First-principles data

We ran G0W0 from HSE06 with spin-orbit coupling on Ag2HgSiTe4 (#121) (start: HSE06) and found that its energy margin of the class assignment at the G0W0 level is 0.73 eV and its E_inv (G0W0, negative for inverted bands) is 0.73 eV.

When hexagonal GeSb4Te7 (P-3m1) (start: HSE06) is calculated with G0W0 from HSE06 with spin-orbit coupling, the energy margin of the class assignment at the G0W0 level is 0.20 eV and the E_inv (G0W0, negative for inverted bands) is 0.20 eV.